Simulation summary

transition-state theory on ωB97M-V//r2SCAN+rVV10 gives the ligand transfer F* + AlCl3 → Cl* + AlFCl2, which hands Cl to a top Si atom (originally bonded to 3 O and 1 F) on α-cristobalite SiO₂(101) with an F coverage of 4.9 nm⁻² (1.63 nm² cell) (remark: r2SCAN+rVV10 missed its lab check on barriers; a higher saddle may lie on the way; the products lie above the transition state) a log10 of the rate per vacant site in s⁻¹ for barrier crossing from the gas phase, 1 Torr and 150 °C of -2.6, a log10 of the rate per vacant site in s⁻¹ for barrier crossing from the gas phase, 1 Torr and 250 °C of -1.9, a log10 of the rate per vacant site in s⁻¹ for barrier crossing from the gas phase, 1 Torr and 350 °C of -1.5, a lg(k/s⁻¹) at 150 °C, reactant already adsorbed of 1.3, a lg(k/s⁻¹) at 250 °C, reactant already adsorbed of 3.3 and a lg(k/s⁻¹) at 350 °C, reactant already adsorbed of 4.7.